Computed values

## Na₃PoF (Pm3̄m)
r2SCAN shifted to the HSE06 gap results
linear absorption coefficient (direct transitions, 589 nm): 0.00 per μm
ideal PCE at 0.5 μm absorber thickness (direct transitions only): 9.4 %

## CoRu₃ (P6₃/mmc)
DFT (r2SCAN) results
magnetic moment per atom: 0.0 μB per atom

## TaVNiIr (Pmmm)
DFT (r2SCAN) results
optical absorption per unit volume of a small spherical particle in water between 400 and 700 nm: 11 μm²/μm³
optical absorption per unit volume of a small spherical particle in water between 700 and 1350 nm: 3.9 μm²/μm³

## Zr2IrSi2 (P4/mbm)
DFT (r2SCAN) results
B_0: 187 GPa